Computed values

Task: estimate the r2SCAN result for Cs2NiCdH6 in Fm-3m, No. 225.
Answer: CBM effective mass 0.67 m0

Task: estimate the r2SCAN+rVV10 result for zinc triflate in R-3, No. 148.
Answer: CBM effective mass 1.60 m0